Simulation summary

| Compound | Symmetry | Case | Theory | Remark | Result |
|---|---|---|---|---|---|
| Ru₂NiAl | Fm3̄m, no. 225 | - | LDA | doubtful: it includes the strain energy of another functional's geometry | formation energy from the elements -0.2 eV per atom |
| TiNbAl₂ | P4/mmm, no. 123 | superlattice, 1/1 stacking | BLYP | - | B0 117 GPa |